formula; symmetry; functional; electric field gradient V_zz at Ca [×10²¹ V/m²]; quadrupole asymmetry parameter for calcium; magnitude of the Ca quadrupole coupling constant [MHz]; highest nuclear quadrupole resonance frequency of calcium [MHz]; electric field gradient V_zz at Ni [×10²¹ V/m²]; quadrupole asymmetry parameter for nickel
CaNi2O4; Cmcm; r2SCAN+U; 2.40; 0.18; 2.37; 0.506; -2.10; 0.31